Calculated properties

Formula; Symmetry; Method; Small-sphere absorption in water over the 400–700 nm range [μm²/μm³]; Small-sphere absorption in water over the 700–1350 nm range [μm²/μm³]
tetragonal FeNi9Al2; P4/mmm; r²SCAN; 14; 3.1
tetragonal Ag15AuIn4; P4/mmm; r²SCAN; 22; 1.3
Cu8Zn2Ga; Immm; r²SCAN; 28; 1.1
Pd5Bi2Sb2; C2/m; r²SCAN; 16; 4.4
tetragonal CaPdIn6; P4/mmm; r²SCAN; 11; 4.6
Cu6InO8Cl; Fm-3m; r²SCAN; 18; 6.7
monoclinic Ag2Ga2Sn; C2/m; r²SCAN; 8.1; 3.1
tetragonal Ti2NbPd; P4/mmm; r²SCAN; 14; 4.0
Ni2IrPt2; R-3m; r²SCAN; 11; 2.2
monoclinic Y3Sc7Ni4; C2/m; r²SCAN; 18; 6.0
hexagonal NbSeS; P-6m2; r2SCAN+rVV10; 6.6; 3.8
trigonal La2N; P-3m1; r2SCAN+rVV10; 28; 8.5
orthorhombic Ag4F3; Amm2; r²SCAN; 18; 18
orthorhombic Ba3Pd3Ga8; Immm; r²SCAN; 17; 5.2
tetragonal Ba2Pd4InGe3; P-4m2; r²SCAN; 32; 5.3
MgNbPd2; P4/mmm; r²SCAN; 18; 4.0